formula & symmetry & theory & zero point energy [meV/atom] & isochoric specific heat at 298 K [J/(g K)] \\
\hline
YFeCo$_3$B & P6/mmm, #191 & DFT-r2SCAN & 44.7 & 0.395 \\